First-principles data

r2SCAN gives CeYO2S (space group P3m1) a net magnetization of 0.13 T.
r2SCAN+rVV10 predicts that C5H15NO6P2 (space group P-1) has a hole effective mass at 16° from the a axis of 24 m_0.